Task: estimate the DFT-r2SCAN result for an O atom (bonded to 1 In and 2 Ga; 2.25 Å from the defect) at an O vacancy (charge +2; the missing O was bonded to 1 In and 2 Ga; nearest metals Ga at 2.2 Å, In at 2.6 Å, Ga at 3.0 Å, Zn at 3.4 Å and In at 3.5 Å) in amorphous InGaZnO_x (In/Ga/Zn molar ratio 1/3/2) (remark: such values missed their lab check; a learned potential made the glass; includes a lasting rearrangement of the glass; the sign means little, as η is near 1).
Answer: ¹⁷O NMR quadrupolar coupling parameter C_Q 4.55 MHz and quadrupolar asymmetry 0.91

Q: What does DFT-r2SCAN give for an O atom (bonded to 1 Ga and 3 Zn; 3.79 Å from the defect) at interstitial H (charge -1; as a hydroxyl; nearest metals Zn at 2.4 Å, Zn at 2.5 Å, Ga at 2.8 Å, Ga at 2.9 Å and Zn at 2.9 Å) in amorphous InGaZnO_x (In/Ga/Zn molar ratio 1/3/6) (remark: such values missed their lab check; a learned potential made the glass; it may ionize in a larger cell; metals trap two of the electrons, and in HSE06 such forms are almost never as stable as charge +1)?
A: The ¹⁷O NMR quadrupolar coupling parameter C_Q is -2.10 MHz and the quadrupolar asymmetry is 0.58.

Q: What does LAK on r2SCAN geometries give for an O atom (bonded to 1 Ga and 2 Zn; 2.69 Å from the defect) at an O vacancy holding one H (charge +1; as H on metal; the missing O was bonded to 1 In, 1 Ga and 1 Zn; nearest metals Ga at 1.7 Å, Zn at 2.1 Å, In at 2.3 Å, Zn at 2.8 Å and Zn at 3.0 Å) in InGaZnO4 in the amorphous phase (remark: such values missed their lab check; a learned potential made the glass)?
A: The ¹⁷O NMR quadrupolar coupling parameter C_Q is 2.34 MHz.

Q: What does DFT-r2SCAN give for an O atom (bonded to 1 In and 2 Ga; 2.87 Å from the defect) at an O vacancy (charge +2; the missing O was bonded to 3 Ga; nearest metals Ga at 1.7 Å, Ga at 2.1 Å, Ga at 2.2 Å, Ga at 2.4 Å and Ga at 3.2 Å) in a-InGaO (In:Ga = 1:5) (remark: such values missed their lab check; a learned potential made the glass)?
A: The ¹⁷O NMR quadrupolar coupling parameter C_Q is 5.75 MHz and the quadrupolar asymmetry is 0.85.

Q: What does LAK on r2SCAN geometries give for an O atom (bonded to 2 In and 1 Ga; 2.57 Å from the defect) at an O vacancy holding two H (charge 0; as two H on metals; the missing O was bonded to 1 In, 2 Ga and 1 Zn; nearest metals Ga at 1.8 Å, Ga at 2.1 Å, In at 2.1 Å, Zn at 2.6 Å and Zn at 3.6 Å) in amorphous InGaZnO_x (In/Ga/Zn molar ratio 1/2/1) (remark: such values missed their lab check; a learned potential made the glass)?
A: The ¹⁷O NMR quadrupolar coupling parameter C_Q is 4.73 MHz.

Task: estimate the LAK on r2SCAN geometries result for an O atom (bonded to 2 In and 1 Ga; 2.68 Å from the defect) at an O vacancy holding two H (charge +2; as one H on metal and a hydroxyl; the missing O was bonded to 3 In and 1 Ga; nearest metals Ga at 1.8 Å, In at 2.3 Å, In at 2.3 Å, In at 2.3 Å and In at 3.5 Å) in amorphous InGaZnO_x (In/Ga/Zn molar ratio 5/1/3) (remark: such values missed their lab check; a learned potential made the glass; the sign means little, as η is near 1).
Answer: ¹⁷O NMR quadrupolar coupling parameter C_Q 4.04 MHz

Q: What does LAK on r2SCAN geometries give for an O atom (bonded to 4 In; 3.41 Å from the defect) at an O vacancy (charge +2; the missing O was bonded to 4 In; nearest metals In at 2.3 Å, In at 2.3 Å, In at 2.5 Å, In at 2.6 Å and Ga at 3.7 Å) in amorphous In-Ga-Zn oxide (In:Ga:Zn = 4:1:1) (remark: such values missed their lab check; a learned potential made the glass)?
A: The ¹⁷O NMR quadrupolar coupling parameter C_Q is -2.35 MHz.

Task: estimate the HSE06 on r2SCAN geometries result for an O atom (bonded to 2 In and 1 Ga; 3.13 Å from the defect) at an O vacancy (charge 0; the missing O was bonded to 1 In, 1 Ga and 1 Zn; nearest metals Ga at 1.5 Å, In at 1.7 Å, Zn at 2.0 Å, Ga at 3.1 Å and Zn at 3.5 Å) in amorphous InGaZnO_x (In/Ga/Zn molar ratio 2/1/1) (remark: such values missed their lab check; a learned potential made the glass).
Answer: ¹⁷O NMR quadrupolar coupling parameter C_Q 4.75 MHz

Q: What does LAK on r2SCAN geometries give for an O atom (of a hydroxyl; neighbours Zn at 2.23 Å (which has 4 O), Zn at 2.28 Å (5 O), In at 2.35 Å (6 O), In at 2.44 Å (6 O); H at 0.974 Å; 0.97 Å from the defect) at interstitial H (charge -1; as a hydroxyl; nearest metals Zn at 2.5 Å, Zn at 2.6 Å, In at 2.7 Å, In at 2.9 Å and Zn at 2.9 Å) in amorphous InGaZnO_x (In/Ga/Zn molar ratio 2/1/3) (remark: such values missed their lab check; a learned potential made the glass; it may ionize in a larger cell; metals trap two of the electrons, and in HSE06 such forms are almost never as stable as charge +1)?
A: The ¹⁷O NMR quadrupolar coupling parameter C_Q is -7.03 MHz and the quadrupolar asymmetry is 0.19.

Q: What does LAK on r2SCAN geometries give for an O atom (bonded to 2 In and 1 Ga at 1.86 to 2.12 Å) in amorphous InGaZnO_x (In/Ga/Zn molar ratio 2/3/1) (defect-free, quenched sample 2) (remark: such values missed their lab check; a learned potential made the glass)?
A: The ¹⁷O NMR quadrupolar coupling parameter C_Q is 4.76 MHz.

Task: estimate the HSE06 on r2SCAN geometries result for an O atom (bonded to 2 In and 1 Ga; 3.42 Å from the defect) at an O vacancy (charge 0; the missing O was bonded to 1 In and 3 Zn; nearest metals In at 1.7 Å, Zn at 2.0 Å, Zn at 2.3 Å, Zn at 2.5 Å and Zn at 3.4 Å) in amorphous InGaZnO_x (In/Ga/Zn molar ratio 3/1/2) (remark: such values missed their lab check; a learned potential made the glass; it may ionize in a larger cell).
Answer: ¹⁷O NMR quadrupolar coupling parameter C_Q 5.58 MHz

Q: What does LAK on r2SCAN geometries give for an O atom (bonded to 1 Ga and 2 Zn at 1.85 to 1.97 Å) in amorphous In-Ga-Zn oxide (In:Ga:Zn = 1:1:2) (defect-free, quenched sample 1) (remark: such values missed their lab check; a learned potential made the glass; the sign means little, as η is near 1)?
A: The ¹⁷O NMR quadrupolar coupling parameter C_Q is 3.84 MHz.

Q: What does HSE06 on r2SCAN geometries give for an O atom (bonded to 1 In and 3 Zn; 3.16 Å from the defect) at an O vacancy holding two H (charge +2; as one H on metal and a hydroxyl; the missing O was bonded to 1 Ga and 2 Zn; nearest metals Ga at 1.8 Å, Zn at 1.9 Å, Zn at 2.9 Å, Ga at 3.3 Å and Zn at 3.4 Å) in amorphous InGaZnO_x (In/Ga/Zn molar ratio 1/1/4) (remark: such values missed their lab check; a learned potential made the glass)?
A: The ¹⁷O NMR quadrupolar coupling parameter C_Q is -2.95 MHz.

Task: estimate the r2SCAN with semicore states result for an O atom (bonded to 1 In and 3 Zn at 1.91 to 2.14 Å) in amorphous InGaZnO_x (In/Ga/Zn molar ratio 2/1/2) (defect-free, quenched sample 1) (remark: such values missed their lab check; a learned potential made the glass).
Answer: ¹⁷O NMR quadrupolar coupling parameter C_Q 1.66 MHz

Q: What does LAK on r2SCAN geometries give for an O atom (neighbours In at 2.02 Å (which has 6 O), In at 2.04 Å (5 O), In at 2.18 Å (6 O); 3.59 Å from the defect) at interstitial H (charge -1; as H on metal; nearest metals In at 1.8 Å, In at 2.2 Å, In at 2.8 Å, In at 3.4 Å and In at 3.5 Å) in In2O3 in the amorphous phase (remark: such values missed their lab check; a learned potential made the glass; usually not the lowest form at this charge)?
A: The ¹⁷O NMR quadrupolar coupling parameter C_Q is 3.57 MHz and the quadrupolar asymmetry is 0.43.

Q: What does HSE06 on r2SCAN geometries give for an O atom (bonded to 2 Ga and 1 Zn at 1.83 to 1.98 Å) (the higher in coupling of 2 such) in a-GaZnO (Ga:Zn = 2:1) (defect-free, quenched sample 2) (remark: such values missed their lab check; a learned potential made the glass)?
A: The ¹⁷O NMR quadrupolar coupling parameter C_Q is 5.61 MHz.